Simulation summary

Al host with Be solute at T = 650 K; r²SCAN; free energy of grain boundary segregation: -0.357 eV; lowest site segregation energy ΔE_seg: -0.645 eV; volume change per dissolved impurity atom: -6.40 Å3
Ta in Ni at 750 K; r²SCAN; free energy of grain boundary segregation: -0.520 eV; lowest site segregation energy ΔE_seg: -0.629 eV; volume change per dissolved impurity atom: 6.73 Å3
Ag host with Au solute at T = 650 K; r²SCAN; free energy of grain boundary segregation: -0.075 eV; lowest site segregation energy ΔE_seg: -0.073 eV; volume change per dissolved impurity atom: 0.170 Å3
Cu host with Br solute at T = 600 K; r²SCAN; free energy of grain boundary segregation: -1.12 eV; lowest site segregation energy ΔE_seg: -1.35 eV; volume change per dissolved impurity atom: 11.8 Å3
Cu host with Ru solute at T = 600 K; r²SCAN; free energy of grain boundary segregation: -0.176 eV; lowest site segregation energy ΔE_seg: -0.251 eV; volume change per dissolved impurity atom: 3.06 Å3
H in Cu at 450 K; r²SCAN; free energy of grain boundary segregation: -0.220 eV; lowest site segregation energy ΔE_seg: -0.298 eV; volume change per dissolved impurity atom: 2.89 Å3
Cu host with Zr solute at T = 600 K; r²SCAN; free energy of grain boundary segregation: -1.04 eV; lowest site segregation energy ΔE_seg: -1.22 eV; volume change per dissolved impurity atom: 11.8 Å3
Al host with S solute at T = 850 K; r²SCAN; free energy of grain boundary segregation: -1.03 eV; lowest site segregation energy ΔE_seg: -1.35 eV; volume change per dissolved impurity atom: 6.94 Å3